H3O⁺-assisted hydrolysis of Ga(OH)2(H2O)–NH2 (a cluster mimicking GaN) at the Ga–N bond in water, 3 further explicit waters, etchant at 1 mol/L, hydrolysis
functional: r²SCAN-D4/SMD//B3LYP-D4
remark: this method missed its lab check; the change with temperature is unreliable; the metal has fewer neighbors than in many solids, so may react far more easily than its film; the metal may hold too few waters; ωB97M-V's barriers on metals are below measured ones
log10 k (Eyring, per bond, k in s⁻¹, 80 °C, 1 M etchant): 5.3

amorphous In-Zn-O with In:Zn = 2:1, Zn atom (bonded to 4 O; 3.97 Å from the defect) at interstitial H (charge +1; as a hydroxyl; nearest metals Zn at 2.5 Å, In at 2.6 Å, In at 2.6 Å, Zn at 2.7 Å and In at 2.8 Å)
functional: LAK on r²SCAN geometries
remark: such values missed their lab check; a learned potential made the glass
zinc-67 quadrupolar coupling C_Q: 18.6 MHz

O vacancy with added N near the interface of amorphous Al2O3 on β-Ga2O3(-201), 1.1 Å into the amorphous Al2O3 from interface 1
functional: r²SCAN
remark: one site in one model; a lower structure may be missing; a lower electronic state wasn't relaxed; not checked against measurements
binding energy (positive if bound) relative to a free N atom (Fermi level at the VBM of β-Ga2O3): 3.29 eV

Cr at the (11-21)[1-100] symmetric tilt grain boundary in hcp Ru, substituting for Ru 3.2 Å from the boundary plane, one solute atom per 0.84 nm²
functional: r²SCAN
remark: this method missed its lab check
segregation energy relative to a substitutional site in bulk Ru (negative = favorable segregation): -0.06 eV

amorphous SiO2 with 2.1 OSiMe3 and 2.1 OH per nm², recoil ejection of Si(CH3)3 from the surface, kick along the outward normal to the group Si(CH3)3 as a whole, which has 1 Si-O bond to the surface and whose Si lies 2.09 Å below the highest atom, 1.45 nm² cell at 0 K
functional: r²SCAN
remark: a learned potential made the glass
Si–O bond length to the surface before the recoil: 1.66 angstrom
mean r(Si-C) in the group before the kick: 1.86 angstrom
mean r(C-H) in the group before the kick: 1.09 angstrom
total Bader charge of the group before recoil: 0.84 e
QTAIM charge of the kicked Si atom prior to the kick: 2.89 e
average Bader charge on the bonded O neighbours prior to recoil: -1.63 e

amorphous Ga-Zn oxide (Ga:Zn = 1:2), Zn atom (bonded to 4 O; 3.81 Å from the defect) at an O vacancy holding one H (charge -1; as H on metal; the missing O was bonded to 4 Zn; nearest metals Zn at 1.8 Å, Zn at 1.8 Å, Zn at 2.0 Å, Zn at 2.2 Å and Ga at 3.1 Å)
functional: r²SCAN
remark: such values missed their lab check; a learned potential made the glass; it may ionize in a larger cell; metals trap two of the electrons, and in HSE06 such forms are almost never as stable as charge +1
zinc-67 quadrupolar coupling C_Q: -4.1 MHz
electric-field-gradient (EFG) asymmetry η: 0.67

TiO2(001) (anatase, hydroxylated, terminal OH at 4.7 nm⁻²), N atom (bonded to 2 C and Si) of intact adsorbed SiMe2(NMe2)2, coverage 0.78 per nm²
functional: r²SCAN ΔSCF on r²SCAN+rVV10 geometries
remark: its lab check passed, but had no case like this; the real surface's full reconstruction is left out; at best metastable, as a reacted form is lower
N 1s BE (vs. E_vac of the adsorbate-free surface, one-point calibration to experiment): 403.92 eV

amorphous In-Ga-O with In:Ga = 1:1, O atom (neighbours Ga at 1.84 Å (which has 4 O), Ga at 1.85 Å (4 O), In at 2.20 Å (6 O)), defect-free, quenched sample 6
functional: LAK ΔSCF on r²SCAN geometries
remark: not checked against measurements; a learned potential made the glass
ΔBE(O 1s) relative to the O mean in the defect-free film: -0.28 eV

hexagonal GaN, vacancy–indium defect pair (V_N–In_Ga), charge 0, spin 1/2, about Cs symmetry, nucleus: N with 4 Ga at 1.93 to 1.95 Å, 1.95 Å from the atom with the most spin
functional: HSE06
isotropic ¹⁴N hfcc: 36.8 MHz
nitrogen-14 anisotropic hyperfine parameter (A∥ − a)/2: 3.92 MHz
¹⁴N quadrupole coupling constant e²qQ/h: -0.12 MHz
EFG asymmetry (V_xx − V_yy)/V_zz: 0.07
Voronoi spin population of the atom: 0.087 electrons
site-projected net spin of s character (PAW sphere): 0.012 electrons

reaction H2* → 2 H* on Al-terminated Al3Ti(110) precovered with 3.6 N(CH3)2 per nm², 1.4 nm² cell
functional: rev-vdW-DF2
remark: DFT didn't follow the whole path
d(H–H) at the saddle point for the bond being cleaved: 0.77 angstrom
TS imaginary mode frequency with a frozen slab (absolute value): 322 1/cm
transition-state net Bader charge of the adsorbate: -0.10 e
zero-point energy correction to the forward activation energy: 0.03 eV

Co in P63/mmc, in shear on (0001) along [1-100], other stresses relaxed
functional: PBEsol
shear stress (true) at 1.4% applied shear strain: 1.58 GPa
shear stress (true) at 3.5% applied shear strain: 3.86 GPa
shear stress (true) at 7% applied shear strain: 6.99 GPa
shear stress (true) at 8.8% applied shear strain: 7.82 GPa
shear stress (true) at 9.4% applied shear strain: 7.86 GPa
shear stress (true) at 10.5% applied shear strain: 7.67 GPa

gaseous AlCl3(NCMe), name: (acetonitrile)trichloroaluminium
functional: binary-encounter-Bethe (BEB) theory on G0W0 levels//ωB97X-D3(BJ)
remark: this method missed its lab check
maximum total EI cross section: 19.4 Å²